Computed values

Compound  Case  Theory  Remark  Nuclear quadrupole coupling constant C_Q of ⁷¹Ga [MHz]
low-density non-crystalline InGaZnO4 (mass density 4.75 g/cm³)  Ga atom (bonded to 4 O; 3.44 Å from the defect) at interstitial H (charge +1; as a hydroxyl; nearest metals Zn at 2.5 Å, In at 2.6 Å, Ga at 2.6 Å, Zn at 2.6 Å and Zn at 2.8 Å)  LAK on r2SCAN geometries  such values missed their lab check; a learned potential made the glass; includes a lasting rearrangement of the glass  20.2